HSE06 run on Er2MgSe4 (Pnma) (remark: 4f levels left out) finished: calculated energy gap = 2.9 eV
DD-r²SCANH with spin-orbit coupling run on Rb2Cd2O3 (P21/c) finished: calculated energy gap = 2.8 eV
r²SCAN+rVV10 run on Na3TlAg2O6 (C2/m) finished: calculated energy gap = 0.9 eV
r²SCAN run on Ta3P (P42/n) finished: calculated energy gap = 0.0 eV
r²SCANh run on Ag8Rh7AsS16 (Cm) finished: calculated energy gap = 0.5 eV
r²SCAN run on Ta5As4 (I4/m) finished: calculated energy gap = 0.0 eV
HSE06 run on indium orthoniobate (C2/m) finished: calculated energy gap = 5.1 eV
HSE06 run on Ti2ON2 (Cmc21) finished: calculated energy gap = 3.3 eV
HSE06 run on Mg4Ti5NbO16 (P1) finished: calculated energy gap = 0.1 eV
HSE06 run on CrSeBr (Pmmn) finished: calculated energy gap = 1.1 eV
HSE06 run on NaInSn2 (P212121) finished: calculated energy gap = 0.6 eV
r²SCAN run on Zr4MoZn3 (P4/mmm) finished: calculated energy gap = 0.0 eV
an optimally tuned hybrid with spin-orbit coupling run on zinc orthosilicate phase IV finished: calculated energy gap = 6.1 eV; vs experiment: Zn2SiO4 (willemite, R-3): band gap = 5.4 eV
DD-RSH-CAM with spin-orbit coupling run on AgZn3InS5 (P21) finished: calculated energy gap = 3.0 eV
DD-RSH-CAM with spin-orbit coupling run on CdAlSbSe (R3m) finished: calculated energy gap = 1.3 eV
HSE06 run on MgRuO4 (P2/c) finished: calculated energy gap = 1.4 eV
HSEsol run on Mg15CdTe8S8 (C2) finished: calculated energy gap = 3.2 eV
HSE06 run on RhSn6Ir3S6 (R-3) finished: calculated energy gap = 1.1 eV
r²SCAN+rVV10 run on Cs4AuCl (P2/m) finished: calculated energy gap = 0.0 eV
DD-RSH-CAM with spin-orbit coupling run on CdAl4As4S (Cm) finished: calculated energy gap = 2.5 eV
vdW-DF3-opt2 run on Ti2CCl2 (P-3m1) finished: calculated energy gap = 0.0 eV
r²SCAN run on MgTi3Ni4 (R-3m) finished: calculated energy gap = 0.0 eV
HSE06 run on InSn16(BF4)7F28 (Cm) finished: calculated energy gap = 4.7 eV
HSE06 run on monoclinic holmia (remark: 4f levels left out) finished: calculated energy gap = 5.6 eV; vs experiment: Ho2O3 (Ia-3): band gap = 5.42 eV
DD-RSH-CAM with spin-orbit coupling run on In7GaP8 (F-43m) finished: calculated energy gap = 1.4 eV
DD-RSH-CAM with spin-orbit coupling run on Ba2Hf3O8 (C2/m) finished: calculated energy gap = 7.3 eV
HSE06 run on silicon(II) sulfide (Cmcm) finished: calculated energy gap = 0.3 eV
DD-r²SCANH with spin-orbit coupling run on Na3GaSe3 (P21/c) finished: calculated energy gap = 4.1 eV
r²SCANh run on Ag16Cu8SbP7S32 (I-4) finished: calculated energy gap = 1.9 eV
r²SCAN+rVV10 run on RhIn31Sb32 (P-43m) finished: calculated energy gap = 0.0 eV
G0W0 with spin-orbit coupling run on NbBO4 (I41/amd) finished: calculated energy gap = 4.3 eV
G0W0 with spin-orbit coupling run on Mg2CdS3 (Cc) finished: calculated energy gap = 4.3 eV